Simulation summary

Ge(100)-(2×1):Cl (one Cl per dimer atom) with 6.3 O per nm² adsorbed, 1.28 nm² cell by r2SCAN+rVV10 (remark: a rebuilt layer, which a real surface needn't reach; from a provisional projection) -> mean O-Ge ICOHP (added O bonded to 2 Ge, with at least one of those over 0.6 Å above it) -7.25 eV, mean O-Ge bond order ICOBI (added O bonded to 2 Ge, with at least one of those over 0.6 Å above it) 0.77